Computed values

* CdB4Sn (Pmmm), Li_Cd, 1/4 substitution: r²SCAN+rVV10 DOS within ~0.4 eV of EF 0.248 states/eV per atom
* FeCo (Pm-3m): r2SCAN (remark: doubtful) DOS within ~0.4 eV of EF 0.389 states/eV per atom, spin polarization around the Fermi energy -34.51 %
* Hf4Ni4AlSn (P4/m): r2SCAN DOS within ~0.4 eV of EF 0.505 states/eV per atom
* θ-TaN, neutral H_i, periodic cell with 36 atoms: r2SCAN DOS within ~0.4 eV of EF 0.073 states/eV per atom
* Ti3PtSi4 (titanium platinum silicide) (Pm), Al_Si (site 2 of 4), x_Al = 12.5%: r2SCAN DOS within ~0.4 eV of EF 0.522 states/eV per atom
* Ba3CaRu2O9 (barium calcium ruthenium oxide) (P-3m1), neutral V_Ba (site 1 of 2), periodic cell with 30 atoms: r2SCAN (remark: doubtful) DOS within ~0.4 eV of EF 0.555 states/eV per atom
* NbReSi (P31m), neutral Re-on-Si antisite (6-fold site), 27-atom cell: LAK DOS within ~0.4 eV of EF 0.522 states/eV per atom
* CoAl4 (R-3m): PBE DOS within ~0.4 eV of EF 0.533 states/eV per atom, spin polarization around the Fermi energy -15.34 %, largest atomic spin magnetic moment 0.626 Bohr magnetons